First-principles data

AsS2 (space group C2/m) by G0W0 from r2SCAN (with r2SCAN's spin-orbit coupling added) -> computed least direct gap by G0W0 with spin-orbit coupling 1.93 eV, computed excess of the least direct gap over the band gap by G0W0 with spin-orbit coupling 0.29 eV